Computed values

Hf<sub>2</sub>ZrIrAu<sub>2</sub>Al<sub>3</sub> (No. 38) by DFT-r2SCAN => magnitude of e²qQ/h at the Zr site 20.1 MHz, highest pure quadrupole resonance frequency of zirconium 5.66 MHz
Mn<sub>2</sub>Ni<sub>3</sub>Pt<sub>3</sub> (No. 47) by DFT-r2SCAN => unscreened plasma frequency 5.13 eV, r.m.s. Fermi speed 4.99 ×10⁵ m/s, figure of merit ρ<sub>0λ</sub> 10.8 ×10⁻¹⁶ Ω m², minimum plasma energy ħω_p 5.02 eV, maximum plasma frequency 5.26 eV, electrical resistivity times electron mean free path (ρ·λ) for transport along the best axis 10.1 ×10⁻¹⁶ Ω m²
Y<sub>2</sub>CoAs (No. 38) by DFT-r2SCAN => per-atom electron population of the occupied As(4p) states 4.0, band center ε_4p − E<sub>F</sub> of occupied As states -3.51 eV
Ti<sub>5</sub>Si (No. 155) by DFT-r2SCAN => Ti–Ti nearest-neighbor distance 2.67 angstrom, minimum Ti–Si interatomic distance 2.70 angstrom